At the r²SCAN on r²SCAN+rVV10 geometries level, a surface N atom (bonded to 3 Si, and to Hf of the adsorbate; 0.3 Å below the adsorbate-free surface's top heavy atom) beside reacted HfCl4 (split into Cl2Hf (on N and Si) and 2 × Cl (on Si)) on adsorbate-free β-Si$_{3}$N$_{4}$(10$\bar{1}$0) (at a coverage of 0.76/nm²) (remark: other products may be lower) shows a Bader charge of N (ground state) of -2.28 e and a Bader charge of N (with the core hole, counting its charge) of -1.73 e.
According to r²SCAN on r²SCAN+rVV10 geometries, an N atom (in C7H10HfN; bonded to 2 C and Hf; accepting an H bond from O) of the adsorbed product of the step O-Hf(C5H5)(NMe2)2* → O-Hf(C5H5)(NMeCH2)* + HNMe2 (earlier: HfCp(NMe2)3 binds at O-H and loses NMe2 as HNMe2) on α-cristobalite SiO2(101) with 4.9 single silanols per nm² (coverage 0.61 per nm²) (remark: the product may have lower forms) has a Bader charge of N (ground state) of -1.31 e, a Bader charge of N (with the core hole, counting its charge) of -1.20 e and an adsorbate's gain of Bader electrons with the core hole (which overstates the charge transfer) of 0.18.
At the r²SCAN level, the complex formed by a Si-on-Ga substitution and a Ga vacancy ($\mathrm{Si_{Ga}}$–$\mathrm{V_{Ga}}$) in wurtzite gallium nitride (net charge -2 e) shows a Bader charge of N (one atom 1.2 Å from the defect's centre) of -1.89 e, a Bader charge of N (mean over 2 atoms 2.4 Å from the defect's centre) of -1.85 e, a Bader charge of N (mean over 2 atoms 2.7 Å from the defect's centre) of -1.58 e, a Bader charge of Ga (mean over 4 atoms 2.7 Å from the defect's centre) of 1.62 e, a Bader charge of N (one atom 3.3 Å from the defect's centre) of -1.84 e and a Bader charge of Ga (mean over 2 atoms 3.5 Å from the defect's centre) of 1.62 e.
According to r²SCAN, the complex formed by a B-on-Al substitution and interstitial N ($\mathrm{B_{Al}}$–$\mathrm{N_{i}}$) in w-aluminum nitride (net charge -1 e) has a Bader charge of N (one atom 0.7 Å from the defect's centre) of -1.57 e, a Bader charge of N (one atom 1.8 Å from the defect's centre) of -2.29 e, a Bader charge of N (one atom 2.0 Å from the defect's centre) of -1.64 e, a Bader charge of N (mean over 2 atoms 2.1 Å from the defect's centre) of -2.32 e, a Bader charge of Al (one atom 2.3 Å from the defect's centre) of 2.42 e and a Bader charge of Al (mean over 2 atoms 2.7 Å from the defect's centre) of 2.41 e.